r2SCAN gives Ni₂SiP (No. 31) a net magnetic moment of 0.0 μB/atom. r²SCAN+rVV10 predicts that SnTaSe₂ (No. 194) has a net magnetic moment of 0.0 μB/atom. PBEsol gives cubic Ni₄N a net magnetic moment of 0.3 μB/atom. r2SCAN predicts that Sr₃O₂I₂ (No. 62) has a net magnetic moment of 0.0 μB/atom. r²SCAN+U gives Co₃O₃(OH) (No. 6) (remark: the magnetic order is undecided) a net magnetic moment of 0.2 μB/atom. HSE06 predicts that rhombohedral BaTiO₃ has a net magnetic moment of 0.0 μB/atom. r²SCAN+rVV10 predicts that SbC2F3 (Pm) has a net magnetic moment of 0.0 μB/atom. r²SCAN+rVV10 predicts that Ba₃AlP₃ (No. 64) has a net magnetic moment of 0.0 μB/atom.